Computed values

ordered MoS0.25Se1.75 (Cm, #8), at 1 gigapascals by PBE+D3(BJ) => lattice constant a 25.65 Å, lattice constant b 3.250 Å, lattice constant c 5.628 Å, density 7.029 g/cm³, mean distance to the nearest neighbour 2.491 Å, shortest distance from S to its first shell of neighbours 2.399 Å
AuTlTe2 (gold thallium telluride) (I-4m2, #119), (001) in-plane biaxial strain of -1.5% by PBEsol => mean Fermi velocity 6.643 10⁵ m/s, energy relative to the unstrained cell 1.790 meV/atom, mean in-plane stress, positive in tension -0.644 GPa
KPb2PCl2 (P-6m2, #187), at 6 gigapascals by PBE+D3(BJ) => volume 25.3 Å³ per atom
In2Al4N5Sb (P3m1), at 2 GPa by PBE => calculated band gap 0.00 eV
MgZn2S3 (magnesium zinc sulfide) (Cm, #8), Cm-type ordering by LDA => energy of formation -1.09 eV per atom
PbGe7 (lead germanide) (Amm2, #38) by PBE => bulk modulus 52 GPa
La2NiTiO6 (lanthanum nickel titanium oxide) (P4/mmm, #123), same cell size and shape as La2NiHfO6 by PBE => net moment 0.13 μB per atom
RbLiS (rubidium lithium sulfide) (P63/mmc, #194), same cell size and shape as KLiS by PBEsol => calculated band gap 3.00 eV
NaGeI3 (P21/m, #11) by PBEsol (remark: doubtful: it relaxed to a cell whose proportions differ from the given one's by over 8%) => calculated band gap 1.64 eV
HfTi2NbSi4 (hafnium titanium niobium silicide) (Pmmm, #47) by r2SCAN => energy of formation -0.45 eV per atom
NaZnAs (sodium zinc arsenide) (P4/nmm, #129) by PET-OMAD-S (machine-learned potential) (remark: without LO-TO splitting) => top optical phonon 223 cm⁻¹
CuAl2CGe (P3m1) by TPSS => density of states within about 0.2 eV of the Fermi level 0.253 states/eV per atom
In4Ga2As3Sb3 (P3m1, #156) by PET-MAD-S 1.6 (machine-learned potential) (remark: without LO-TO splitting) => top optical phonon 251 cm⁻¹
Sn2PbSi (tin lead silicide) (R3m, #160) by PET-OMat-S (machine-learned potential) => energy of formation 0.22 eV per atom
Ga2Al2SbAs3 (P-4m2, #115) by GFN1-xTB (tight binding) (remark: without LO-TO splitting) => top optical phonon 362 cm⁻¹
SnGe3Se2Te2 (C2/m) by PBE (remark: doubtful: it includes the strain energy of another functional's geometry) => energy of formation -0.17 eV per atom
Ru4NiSi10 (ruthenium nickel silicide) (I4/m, #87) by PBEsol => density 5.931 g/cm³, mean distance to the nearest neighbour 2.355 Å, lattice constant a 8.082 Å, lattice constant c 6.377 Å, mean distance from the Ru site to its 8 nearest neighbours 2.479 Å
zincblende NbN by PBE => energy of formation -0.71 eV per atom [experimental value: NbN (phase not stated): formation enthalpy -236.4 kJ/mol (298.15 K)]
Pt3Zn3Sb2 (Pmm2), at 2 GPa by PET-OMAD-S (machine-learned potential) => volume 16.6 Å³ per atom
HgTiNSb (P3m1, #156), at 8 gigapascals by LDA (remark: doubtful) => density of states within about 0.2 eV of the Fermi level 0.144 states/eV per atom
ordered SnS1.25Se0.75, atomically thin sheet by HSE06@PBE (remark: doubtful) => ionization potential 6.58 eV
Si4GeC2Sn (Pm, #6) by PBEsol => lattice constant a 6.023 Å, lattice constant b 3.352 Å, lattice constant c 6.378 Å, density 4.225 g/cm³, mean distance to the nearest neighbour 1.965 Å, β of the conventional cell 90.13 °
intermetallic CrGa4 (Immm, #71) by PBE (remark: not the ground state; doubtful: it includes the strain energy of another functional's geometry) => energy of formation 0.16 eV per atom
ordered Ge0.3Si0.7 (Imm2, #44), at 2 gigapascals by Tersoff (force field) => volume 20.3 Å³ per atom
In4P2NSb (R3m) by MACE-MPA-0 (machine-learned potential) => energy of formation 0.04 eV per atom
ordered In0.5Al0.5Sb (P3m1, #156), under uniaxial strain of +1% in the [11-20] direction by PBEsol (remark: without LO-TO splitting) => top optical phonon 304 cm⁻¹
CdHgZnS3 (P3m1), +2% biaxial strain in the (0001) plane by PBE0@PBE => calculated band gap 2.05 eV
AgSi4 (silver silicide) (Fmmm, #69) by PBEsol => energy of formation 0.29 eV per atom
InGa5NSb5 (Pmm2, #25) by optB88-vdW (remark: doubtful: it includes the strain energy of another functional's geometry) => energy of formation 0.05 eV per atom
intermetallic NbMo3 (Cmmm, #65), under uniaxial strain of +1% in the [010] direction by r2SCAN => density of states within about 0.2 eV of the Fermi level 0.472 states/eV per atom, mean Fermi velocity 7.467 10⁵ m/s, energy relative to the unstrained cell 1.226 meV/atom, uniaxial stress, positive in tension 2.492 GPa
NiAs-type MoN, under uniaxial strain of +0.75% in the [0001] direction by LDA (remark: doubtful) => energy relative to the unstrained cell 1.093 meV/atom
Ti2Sn3O10 (titanium tin oxide) (Cmmm, #65) by MACE-MPA-0 (machine-learned potential) => shear modulus (Hill average) 89.88 GPa, Young's modulus (Hill average) 231.0 GPa, energy relative to the Cmm2 order -0.880 meV/atom, Poisson's ratio (Hill average) 0.285, longitudinal speed of sound in a polycrystal 7.212 km/s, transverse speed of sound in a polycrystal 3.956 km/s